Calculated properties

Compound  Space group  Functional  Remark  Energy of mixing from In3GaSe3S and In3GaTe3S in the R3m structure [meV/atom]
monoclinic ordered In0.75Ga0.25Te0.375Se0.375S0.25  No. 8  HSE06+D3(BJ)  doubtful: it includes the strain energy of another functional's geometry  6.176